Calculated properties

cubic perovskite cesium calcium chloride (space group Pm-3m), +1.5% biaxial strain parallel to (110)
functional: r²SCAN+rVV10
remark: without LO-TO splitting
maximum zone-center phonon frequency (no LO-TO splitting): 280 cm-1

Ge2SbGaTe5 (space group P3m1)
functional: rev-vdW-DF2
formation enthalpy: -0.12 eV per atom

Gd3Ni3Sb4 (space group Fdd2)
functional: PBE+U
volume: 21.8 A^3/atom

rutile SnO2 (space group P42/mnm), -1% biaxial strain in the (001) plane
functional: PBE
a-axis lattice constant: 4.784 angstrom
lattice parameter c: 3.266 angstrom
volumetric mass density: 6.698 g/cm^3
average nearest-neighbour interatomic distance: 2.074 angstrom
min. Sn–1NN distance: 2.074 angstrom
first-shell Sn bond distance (max.): 2.093 angstrom
expt.: unstrained SnO2 (rutile, P42/mnm): a = 4.737, c = 3.186 Å (298 K); unstrained SnO2 (tetragonal, P42/mnm): density 7 g/cm³

Sr2CrV2O9 (space group Cc)
functional: PBE+U
volume: 13.7 A^3/atom

ordered Si0.5Ge2.5N4 (space group Pm), +1.6% biaxial strain parallel to (001)
functional: PBE
electron effective mass m*: 0.26 mₑ

K4SbNbO6 (space group P3)
functional: PBE
electron effective mass m*: 1.70 mₑ

Mg5Hg (space group P2/m)
functional: PET-OMat-S (machine-learned potential)
remark: without LO-TO splitting
maximum zone-center phonon frequency (no LO-TO splitting): 254 cm-1

SnSiGeAs4 (space group P2), -1% biaxial strain parallel to (001)
functional: PBE
energy difference ΔE with respect to the unstrained lattice: 1.283 meV per atom
mean biaxial stress (tension positive): -0.835 GPa

ordered InGa0.5Al0.5O3 (space group R3)
functional: PBE
electron effective mass m*: 0.23 mₑ

willemite-II Si3N4 (space group I-43d)
functional: PBE
remark: doubtful: it includes the strain energy of another functional's geometry
formation enthalpy: -1.00 eV per atom
expt.: Si3N4 (β, P63): formation enthalpy -827.8 kJ/mol, or -1.226 eV/atom

TiGeSi4N8 (space group F-43m)
functional: B3LYP
theoretical minimum direct band gap: 4.939 eV

KHgCl3 (space group Pm-3m)
functional: PBE
lowest zone-center optical phonon frequency (negative if imaginary): -42.28 cm-1

SrO2 (space group Cmcm)
functional: r²SCAN+rVV10
remark: doubtful: it includes the strain energy of another functional's geometry
energy relative to the I4/mmm phase: 77.97 meV per atom

Ta2NbTiSi4 (space group Pmm2)
functional: r²SCAN
volumetric mass density: 8.196 g/cm^3
average nearest-neighbour interatomic distance: 2.608 angstrom
a-axis lattice constant: 3.393 angstrom
b: 7.752 angstrom
lattice parameter c: 4.737 angstrom
Nb-site bond length averaged over the 6 nearest neighbours: 2.655 angstrom

PbAl2ZrO6 (space group R32), in the unit cell of BaAl2ZrO6
functional: SCAN
hole effective mass mh* harmonically averaged over directions: 1.396 mₑ

Hg4S3Te (space group I-42m), +1.2% biaxial strain in the (001) plane
functional: PBE
theoretical band gap: 0.00 eV

CaCl2 (space group P42/mnm)
functional: r²SCAN
electron effective mass m*: 0.90 mₑ

LiMnF3 (space group R-3), ε_biax = -1.5% in the (11-20) plane, all other strains zero
functional: PBEsol
magnetic moment per atom: 0.00 μB per atom

cubic perovskite cesium lead fluoride, +1% axial strain along [111] at fixed cross-section
functional: LDA
average nearest-neighbour interatomic distance: 2.560 angstrom
min. F–1NN distance: 2.367 angstrom
first-shell F bond distance (max.): 2.367 angstrom

NaBaHfBiO6 (space group F-43m)
functional: r²SCAN
a-axis lattice constant: 8.284 angstrom
volumetric mass density: 7.521 g/cm^3
average nearest-neighbour interatomic distance: 2.233 angstrom
min. Hf–1NN distance: 2.056 angstrom
first-shell Hf bond distance (max.): 2.056 angstrom

γ-cobalt orthosilicate, +3% biaxial strain parallel to (001)
functional: rigid-ion Morse (force field)
energy difference ΔE with respect to the unstrained lattice: 14.01 meV per atom
mean biaxial stress (tension positive): 7.216 GPa

Al3P2As (space group Cc)
functional: PBEsol
formation enthalpy: -0.52 eV per atom

ordered Ga0.75Al0.25Sb0.25P0.25As0.5 (space group Pm), -1.5% biaxial strain parallel to (001)
functional: PET-MAD-S 1.6+D3(BJ) (machine-learned potential)
volume: 22.7 A^3/atom